Simulation summary

Task: estimate the r²SCAN result for the (100) surface of Sc3Pt2Al (space group Immm) (5.3 Å film).
Answer: average distance from each atom to its closest neighbor 2.699 angstrom, slab thickness between the outermost nuclei 4.040 angstrom and shortest nearest-neighbor distance 2.528 angstrom

Task: estimate the HSE result for a neutral missing Pt atom in Ga3 Pt1 Zr2 (space group P63/mmc) (supercell of 36 atoms).
Answer: electronic DOS in a window of about ±0.4 eV centered on the Fermi energy 0.611 states/eV per atom

Q: What does GGA-PBEsol give for Mn5 Ti4 W1 (110) (space group P4/mmm) (8.3 Å slab)?
A: The total magnetic moment per atom is 0.40 μB per atom.

Q: What does MS-B86bl give for CsCl-type PdAl?
A: The electronic DOS in a window of about ±0.4 eV centered on the Fermi energy is 0.315 states/eV per atom.

Task: estimate the HSE result for the (010) surface of YbFeGe (space group C2/m) (4.1 Å film).
Answer: electronic DOS in a window of about ±0.2 eV centered on the Fermi energy 0.307 states/eV per atom, spin polarization ratio near the Fermi energy 29.10 % and highest spin moment of any atom 2.658 Bohr magnetons

Task: estimate the MACE-MPA-0 (machine-learned potential) result for a neutral Ag antisite on the As site in Ag1 As1 O3 (space group R-3) (relative to the pure elements, supercell of 30 atoms).
Answer: formation energy 5.41 eV

Task: estimate the DD-PBE0 result for a neutral Ga vacancy in BaSrGa4O8 (space group Imm2) (28-atom cell) (remark: doubtful: the run may have ended in a false, metastable or unconverged electronic or spin state).
Answer: calculated largest eigenvalue gap in the neighborhood of the Fermi level 2.741 eV, calculated energy gap between occupied and unoccupied states 2.741 eV and highest spin moment of any atom 0.742 Bohr magnetons

Q: What does BEEF-vdW give for S3 Zr2 (010) (space group C2/m) (21.4 Å slab)?
A: The work function Φ is 4.42 eV.

Q: What does vdW-DF-cx give for a neutral Al antisite on the Ta site in Al1 Co1 Ir1 Ta1 (space group P4mm) (relative to the pure elements, supercell of 32 atoms) (remark: doubtful: it includes the strain energy of another functional's geometry)?
A: The formation energy is 0.13 eV.

Task: estimate the GGA-PBEsol result for Y5As3 (space group P-31m).
Answer: electronic DOS in a window of about ±0.4 eV centered on the Fermi energy 0.719 states/eV per atom

Q: What does optB88-vdW give for Ge3 Y2 (001) (space group Immm) (4.2 Å slab)?
A: The work function Φ is 1.78 eV.

Task: estimate the r²SCAN result for P substituting for O in spinel Mg2VO4 (substituted fraction x = 1/16).
Answer: electronic DOS in a window of about ±0.4 eV centered on the Fermi energy 0.206 states/eV per atom, spin polarization ratio near the Fermi energy 99.69 %, total spin magnetic moment of the cell 3 Bohr magnetons and highest spin moment of any atom 1.145 Bohr magnetons

Q: What does rVV10 give for a neutral Se antisite on the Sn site (site 3 of 3) in Hf1 S3 Se5 Sn3 (space group P3m1) (relative to the pure elements, supercell of 36 atoms)?
A: The formation energy is 1.63 eV.

Task: estimate the r²SCAN result for a neutral missing Al atom in Al1 B8 Mg3 (space group P6/mmm) (supercell of 48 atoms).
Answer: average outward movement of the atoms coordinating the defect site -0.026 angstrom and maximum host-atom displacement Δr_max 0.096 angstrom

Q: What does r²SCAN give for a neutral missing P atom in Al4 Ga1 P2 Sb3 (space group Imm2) (relative to the pure elements, supercell of 30 atoms)?
A: The formation energy is 3.89 eV.

Task: estimate the GGA-PBEsol result for Ag3 Au1 Hg2 O8 (space group P-1).
Answer: calculated band gap 0.63 eV